molybdenum (Im3̄m), cleavage through a sheet of Au on Mo sites in the (100) plane, Au areal density 2.52 nm⁻², i.e. 1 per 4 in-plane primitive cells, uncharged cell, interlayer spacing 1.58 Å at the cut by RPBE on rescaled r²SCAN geometries (remark: not checked against measurements; may be of another magnetic state) -> change in work of separation per Au solute atom vs. the undoped crystal, without surface relaxation -2.75 eV, maximum traction under rigid separation (estimated at the r2SCAN peak-traction opening) 31.5 GPa, relative change in maximum cleavage stress with respect to the pristine crystal, estimated at the separation where the r²SCAN traction peaks -15.2 %